Calculated properties

In$_5$AlP$_4$Sb$_2$ in Cm by AM05 (remark: doubtful: it includes the strain energy of another functional's geometry) → E$_f$ -0.16 eV per atom
Pd8Au3 in C2/m, (100) surface, 8.5 Å film by DFT-LDA → calculated band gap 0.00 eV
Cs$_2$TaClBr$_5$ in I4mm by r2SCAN+D3(BJ)-ATM → average DOS within approximately ±0.4 eV of the Fermi level 0.781 states/eV per atom
sillimanite (Al$_2$SiO$_5$), point defect Pt$_{\mathrm{Al}}$ (6-fold site), 1/8 substitution by r2SCAN+rVV10 → total magnetic moment per cell 1 Bohr magnetons, largest single-site spin moment (m$_{max}$) 0.602 Bohr magnetons
BSeS in P-1 by r2SCAN+D3(BJ)-ATM → calculated widest band gap in the vicinity of the Fermi level 1.991 eV, calculated HOMO-LUMO gap 1.991 eV
MgCdHg2S4 in P-4m2 by r2SCAN50 (remark: doubtful: it includes the strain energy of another functional's geometry) → mixing enthalpy with respect to P-4m2 MgCd$_3$S$_4$ and P-4m2 MgHg$_3$S$_4$ -0.036 meV/atom
CaHfIr in P4/nmm, (100) surface, 9.0 Å film by r2SCAN meta-GGA → specific surface energy 1.27 J m⁻²
Hf$_3$TiNbN$_5$ in R3m, neutral point defect Hf$_{\mathrm{Nb}}$, 40-atom simulation cell, with respect to the elemental phases by r2SCAN meta-GGA (remark: doubtful) → formation energy E$_f$ -1.75 eV
HfNb$_6$Mo$_2$, (001)-oriented film, slab thickness of about 9 Å, surface indexed in the ordered cell by PBEsol+SOC → work function Φ 3.68 eV
RhPtNi$_2$ in P4mm, (110)-oriented surface, d$_{slab}$ = 7.5 Å by vdW-DF2 → net magnetization 0.49 μ_B/atom
Sc$_4$Ir$_2$Si, (0001)-oriented film, slab thickness of about 15 Å, surface indexed in the ordered cell by r2SCAN meta-GGA → work function Φ 2.60 eV
CuAl2-type AgIn$_2$, point defect Co$_{\mathrm{Ag}}$, 1/8 substitution by r2SCAN meta-GGA → substitution energy 0.68 eV
Ba$_6$PdN in R-3 by r2SCAN meta-GGA → lattice parameter a 7.557 Å, cell length c 21.62 Å
ordered CdS$_{0.5}$Se$_{0.5}$ in R3m, neutral point defect V$_{\mathrm{Cd}}$ (site 2 of 8), periodic cell with 48 atoms by DFT (PBEsol) (remark: doubtful) → total magnetic moment per cell 0.181 Bohr magnetons, largest single-site spin moment (m$_{max}$) 0.030 Bohr magnetons
Zr$_4$GaC$_2$P in P-6m2 by PET-OMAD-S (machine-learned potential) → E$_f$ -1.00 eV per atom
MgLaCuGa in F-43m, neutral point defect Ga$_{\mathrm{Mg}}$, 32-atom simulation cell, with respect to the elemental phases by r2SCAN+SOC → formation energy E$_f$ 0.23 eV